Compound  Symmetry  Theory  Result
AlK3Te3  P2_1/c, #14  r²SCAN+rVV10  Vzz at the Al nucleus 1.27 ×10²¹ V/m²; aluminum electric field gradient (EFG) asymmetry parameter 0.68; magnitude of the Al quadrupole coupling constant 4.49 MHz; highest-frequency Al NQR line 1.25 MHz
OsFeCsO6  P312, #149  r²SCAN+U  average atomic basin volume of cesium from Bader analysis 36.8 Å³; average atomic basin volume of iron from Bader analysis 7.8 Å³; average atomic basin volume of osmium from Bader analysis 9.2 Å³; average atomic basin volume of oxygen from Bader analysis 15.7 Å³